Calculated properties

bare monoclinic HfO2(001), surface O atom (bonded to Hf, and to W of the adsorbate; 1.1 Å above the adsorbate-free surface's top heavy atom) beside intact adsorbed WF6, coverage 0.95 per nm²; r2SCAN on r2SCAN+rVV10 geometries (remark: the surface is metastable, as it has a lower form; at best metastable, as a reacted form is lower; a bond of the surface opens); Q_Bader of O (ground state): -0.87 e